Compound & Symmetry & Method & B$_{0}$ [GPa] & experiment \\
\hline
manganese carbonate (MnCO₃) & Pnma, No. 62 & r2SCAN+U & 104 & MnCO3 (R-3c): bulk modulus 107 GPa \\
MgAu$_{3}$In & No. 8 & r²SCAN & 97 & - \\